Task: estimate the LDA result for Ge-site As in MgAu$_6$Ge (space group No. 123) (1 in 4) (remark: doubtful: it includes the strain energy of another functional's geometry).
Answer: substitution energy 0.18 eV

Task: estimate the r2SCAN result for vanadium-site Cd in tetragonal lanthanum vanadate (space group No. 141) (1 in 6) (remark: doubtful).
Answer: net spin moment of the cell 2.999 μB and largest spin moment on one atom 0.548 μB